DFT results

When P4<sub>2</sub>/mnm MgF<sub>2</sub>(100)/P4/nmm ThOTe(001) is calculated with r2SCAN+rVV10 with HSE06 band edges, the valence offset (film less substrate) is -5.97 eV and the conduction offset (film less substrate) is 3.12 eV.

We ran r2SCAN with hybrid band edges on 4H-SiC with an a-Al<sub>0.7</sub>Si<sub>0.3</sub>ON<sub>0.43</sub> overlayer (remark: a learned potential made the glass) and found that its hole barrier is 1.85 eV.

We ran DFT (r2SCAN) on a film of HfSb on a-HfO<sub>2</sub> (remark: a learned potential made the glass) and found that its work function of the parted electrode is 4.00 eV and its unrelaxed work of separation is 1.35 J/m².

When Fm-3m CaS(100) on I4/mmm Th<sub>2</sub>N<sub>2</sub>Te(102) is calculated with r2SCAN+rVV10, the work of separation is 0.913 J/m², the shortest distance across is 2.41 Å and the interface dipole is -0.141 eV.